DFT results

formula & space group & system & method & remark & result & expt. \\
\hline
monoclinic Bi2 Li1 Na1 Se4 & P2/m, monoclinic & - & HSE06 & - & computed smallest direct gap 1.741 eV & - \\
rhombohedral Pb4 Se1 Te4 Zn1 & R3m, rhombohedral & - & HSE06 & - & computed smallest direct gap 1.063 eV & - \\
C10H12O8 & P-1 & at 2 GPa & r²SCAN50 & - & computed smallest direct gap 7.780 eV & - \\
triclinic C$_{13}$H$_{17}$Br$_2$N$_5$O$_2$Pt & P$\bar{1}$, triclinic & keeping the C$_{13}$H$_{17}$Cl$_2$N$_5$O$_2$Pt lattice & M05-2X & - & computed smallest direct gap 5.816 eV & - \\
Ga4AlAs3Sb2 & Imm2 & -0.75% biaxial strain in the (100) plane & HSE06 & - & computed smallest direct gap 1.022 eV; energy relative to the unstrained cell 1.282 meV/atom; mean in-plane stress, positive in tension -1.050 GPa & - \\
rhombohedral ordered Hf$_{0.75}$Ti$_{0.25}$Se$_2$ & R$\bar{3}$m, rhombohedral & keeping the Hf$_3$ZrSe$_8$ lattice & rev-vdW-DF2 & doubtful: the gap is so narrow that the bands may be crossed or inverted & computed smallest direct gap 0.106 eV & - \\
orthorhombic Bi2 Cs1 Na1 O12 Ti4 & Amm2, orthorhombic & -1.5% biaxial (001) strain at constant perpendicular cell length & HSE06 & - & computed smallest direct gap 4.103 eV; energy relative to the unstrained cell 4.658 meV/atom; mean in-plane stress, positive in tension -3.604 GPa & - \\
monoclinic Al1 B2 Bi1 O6 & C2, monoclinic & - & GLLB-SC & - & computed smallest direct gap 7.365 eV & - \\
monoclinic Ge2 In1 La1 O7 & C2/m, monoclinic & - & HSE06 & - & computed smallest direct gap 4.663 eV; median energy of the optical transitions 11.19 eV & - \\
Zn2SnSe4 & I-4 & - & evGW@r²SCAN & - & computed smallest direct gap 2.257 eV & - \\
monoclinic Cd1 I2 O2 Sn2 & C2/m, monoclinic & - & rev-vdW-DF2 & - & computed smallest direct gap 1.826 eV & - \\
triclinic In3 La3 S4 Se2 & P1, triclinic & keeping the Y$_3$In$_3$Se$_2$S$_4$ lattice & PBE0 & - & computed smallest direct gap 2.036 eV & - \\
orthorhombic Bi1 Cl3 & Pmmn, orthorhombic & - & DSH & - & computed smallest direct gap 5.450 eV; median energy of the optical transitions 7.767 eV & - \\
RbMoO3Cl & P21/m & - & HSE06 & - & computed smallest direct gap 1.247 eV; hole mass (harmonic mean over directions) 2.019 m_e & - \\
tetragonal ordered W$_{0.75}$Mo$_{0.25}$O$_3$ & I4mm, tetragonal & - & evGW0@PBEsol & - & computed smallest direct gap 1.387 eV & - \\
brookite TiO2 & Pbca & +1.5% uniaxial strain along [100], other dimensions held & B3PW91 & - & computed smallest direct gap 4.022 eV & unstrained TiO2 (brookite, Pbca): band gap 3.0 eV \\
orthorhombic ordered MgSe$_{0.125}$Te$_{0.875}$ & Fmm2, orthorhombic & under biaxial strain of -1.5% in the (100) plane & DD-RSH-CAM & - & computed smallest direct gap 3.530 eV & - \\
orthorhombic As1 Mg1 P1 & C222, orthorhombic & - & HSE06 & - & computed smallest direct gap 1.759 eV; median energy of the optical transitions 4.960 eV & - \\
SrCu6F8 & R-3 & +0.75% biaxial strain in the (0001) plane & GW (G0W0@PBEsol) & - & computed smallest direct gap 1.444 eV & - \\
calcite-type InBO$_3$ & - & -2% strain applied along the [1$\bar{1}$00] axis & GLLB-SC & - & computed smallest direct gap 5.741 eV & - \\
triclinic C$_8$H$_8$OS$_2$ & P$\bar{1}$, triclinic & under biaxial strain of +0.5% in the (001) plane & HISS & - & computed smallest direct gap 3.113 eV; hole mass (harmonic mean over directions) 3.980 m_e & - \\
monoclinic Hg1 Mg2 Se4 Zn1 & Cm, monoclinic & - & DD-PBE0 & - & computed smallest direct gap 1.941 eV & - \\
monoclinic Hf1 O8 Si2 Zr1 & Pm, monoclinic & keeping the HfZrTi$_2$O$_8$ lattice & HSE06 & - & computed smallest direct gap 5.184 eV & - \\
trigonal Cl6 Mg2 Pb1 & P$\bar{3}$1m, trigonal & +3.38% [1$\bar{1}$00]/[11$\bar{2}$0] shear strain & BEEF-vdW & - & computed smallest direct gap 4.359 eV & - \\